Computed values

Formula	Space group	System	Functional	Remark	Substitution energy [eV]
tetragonal Bi₂O₂Te	I4/mmm	Cl-on-O substitution (Cl(O)), 1 out of 10	SevenNet-0 (machine-learned potential)	-	2.07
Cd4Zn4S7Te	Pm	Li substituting for Zn (site 1 of 4), 1 in 8	r2SCAN	-	-0.12
orthorhombic ordered K₀.₅Na₀.₅C	Pnma	Rb dopant on a K site, 1 out of 8	r²SCAN+D4	-	0.13
monoclinic HfTiS₂Se₂	C2/m	P-on-S substitution (P(S)), 1 out of 12	r2SCAN	doubtful: it includes the strain energy of another functional's geometry	2.55
BaNi2Al9	P6/mmm	Sn substituting for Al (2-fold site), 1 in 18	r2SCAN	-	1.33
NiCuGa4	Fmmm	Zn substituting for Ni, 1 in 4	MACE-MPA-0 (machine-learned potential)	-	1.30
LaCuIrGe2	I-4m2	Pd substituting for Ir, 1 in 5	HSE06	-	-0.69
monoclinic InGaAl₃N₅	Cm	O-on-N substitution (O(N)) (next to 2 Al, 1 Ga and 1 In), 1 out of 15	PBEsol	-	-1.19
tetragonal YGe₂NbO₈	I4̄m2	Sb-on-Ge substitution (Sb(Ge)) (site 1 of 2), 1 out of 6	HSE06	doubtful: it includes the strain energy of another functional's geometry	3.62
tetragonal Ir₅Sn₇	I4mm	Bi-on-Sn substitution (Bi(Sn)) (site 1 of 3), 1 out of 21	r2SCAN	-	0.67
trigonal NbB₂	P3̄m1	Se-on-B substitution (Se(B)), 1 out of 36	r2SCAN	-	7.81
hexagonal KCuS	P6₃/mmc	Ag-on-K substitution (Ag(K)), 1 out of 8	PET-OMat-S (machine-learned potential)	-	2.21
InGaAl2O6	R3m	Pb substituting for In, 1 in 4	HSE06	doubtful: it includes the strain energy of another functional's geometry	3.67
Sn3GeO8	Pmmm	F substituting for O (site 4 of 4), 1 in 16	r2SCAN	-	0.75
monoclinic V₂Pt₂SSe₇	Pm	Te-on-Se substitution (Te(Se)) (site 2 of 7), 1 out of 14	PET-OMat-S (machine-learned potential)	doubtful: it includes the strain energy of another functional's geometry	0.36
Cd5HgSe6	R3	Bi substituting for Se (site 3 of 4), 1 in 12	LDA	doubtful: it includes the strain energy of another functional's geometry	2.41
trigonal Pt₂Si	P31m	Au-on-Pt substitution (Au(Pt)) (11-fold site), 1 out of 18	mBEEF	doubtful: it includes the strain energy of another functional's geometry	0.61
triclinic MgMo₃S₄	P1̄	Ca-on-Mg substitution (Ca(Mg)), 1 out of 4	SevenNet-0 (machine-learned potential)	-	-1.31
hexagonal HfRh₆Ge₃P	P6̄m2	As-on-Ge substitution (As(Ge)), 1 out of 9	optB88-vdW	doubtful: it includes the strain energy of another functional's geometry	0.22
rhombohedral K₃YCl₆	R3̄	I-on-Cl substitution (I(Cl)), 1 out of 18	r2SCAN	-	1.05
rhombohedral CaBi₂RuO₆	R3	Pb-on-Bi substitution (Pb(Bi)) (site 1 of 2), 1 out of 6	MACE-MPA-0 (machine-learned potential)	-	0.06
Ta3Al2C	P4132	Si substituting for C, 1 in 4	WC	doubtful: it includes the strain energy of another functional's geometry	2.58
zinc-blende ZnS	F4̄3m	Cr-on-Zn substitution (Cr(Zn)), 1 out of 16	r²SCAN+rVV10	-	1.28
triclinic Mo₄Se₅Te₃	P1	P-on-Te substitution (P(Te)) (site 1 of 3), 1 out of 6	PET-OMat-S+D3(BJ) (machine-learned potential)	-	0.35